Calculated properties

AgPb3Br6Cl2 (C2/m, no. 12) by r2SCAN+rVV10 → Fermi-level DOS including spin-orbit effects 0.42 per eV per atom
Cu2SbF8 (C2/m, no. 12) by r2SCAN+U → Fermi-level DOS including spin-orbit effects 0.16 per eV per atom
Pt5Cu2In (Pbam, no. 55) by DFT (r2SCAN) → Fermi-level DOS including spin-orbit effects 0.55 per eV per atom
FeIr2 (I41/amd, no. 141) by DFT (r2SCAN) → Fermi-level DOS including spin-orbit effects 0.77 per eV per atom, binding energy per atom relative to free atoms (SOC included) 5.89 eV atom⁻¹
cubic Laves phase YbFe2 (Fd-3m, no. 227) by DFT (r2SCAN) → Fermi-level DOS including spin-orbit effects 1.42 per eV per atom
Y3Mg3CuAgAu (P-6, no. 174) by DFT (r2SCAN) → Fermi-level DOS including spin-orbit effects 0.71 per eV per atom
Pr3Os2O10 (C2/m, no. 12) by DFT (r2SCAN) (remark: 4f levels left out) → Fermi-level DOS including spin-orbit effects 0.23 per eV per atom
BiSn4S5 (I4, no. 79) by r2SCAN+rVV10 → Fermi-level DOS including spin-orbit effects 0.23 per eV per atom
CuMnSbS4 (Imma, no. 74) by DFT (r2SCAN) → Fermi-level DOS including spin-orbit effects 0.39 per eV per atom
Ba2BiCuS5 (Cmc21) by r2SCAN+rVV10 → Fermi-level DOS including spin-orbit effects 0.41 per eV per atom
YAu5 (Cm, no. 8) by DFT (r2SCAN) → Fermi-level DOS including spin-orbit effects 0.48 per eV per atom
Zr2Ir3Si4 (Cmce, no. 64) by DFT (r2SCAN) → Fermi-level DOS including spin-orbit effects 0.28 per eV per atom, binding energy per atom relative to free atoms (SOC included) 6.41 eV atom⁻¹
VFeIrZn (F-43m, no. 216) by DFT (r2SCAN) → Fermi-level DOS including spin-orbit effects 0.73 per eV per atom, binding energy per atom relative to free atoms (SOC included) 4.54 eV atom⁻¹
Fe14IrGa (Cmmm, no. 65) by DFT (r2SCAN) → Fermi-level DOS including spin-orbit effects 0.51 per eV per atom
ordered ZrSiTe0.5S0.5 (P4mm, no. 99) by DFT (r2SCAN) → Fermi-level DOS including spin-orbit effects 0.12 per eV per atom
Hf2Zr3In (Pmc21) by DFT (r2SCAN) → Fermi-level DOS including spin-orbit effects 0.92 per eV per atom
Ba2MgPt4Ga3 (P-4m2) by DFT (r2SCAN) → Fermi-level DOS including spin-orbit effects 0.49 per eV per atom
ZrCo2Sn2 (Pmmn) by DFT (r2SCAN) → Fermi-level DOS including spin-orbit effects 0.33 per eV per atom
Mg4Pt2GaGe (P-6m2, no. 187) by DFT (r2SCAN) → Fermi-level DOS including spin-orbit effects 0.15 per eV per atom
PdAu2Sb4 (C2/m) by DFT (r2SCAN) → Fermi-level DOS including spin-orbit effects 0.48 per eV per atom
Ba2PdPt4Ge3 (P-4m2) by DFT (r2SCAN) → Fermi-level DOS including spin-orbit effects 0.51 per eV per atom
SrMgAg2Sn2 (P-3m1, no. 164) by DFT (r2SCAN) → Fermi-level DOS including spin-orbit effects 0.41 per eV per atom
TaRh6Zn5 (Cmmm, no. 65) by DFT (r2SCAN) → Fermi-level DOS including spin-orbit effects 0.36 per eV per atom, binding energy per atom relative to free atoms (SOC included) 4.45 eV atom⁻¹
Sr2MgCu3Sb4 (P-4m2, no. 115) by DFT (r2SCAN) → Fermi-level DOS including spin-orbit effects 0.09 per eV per atom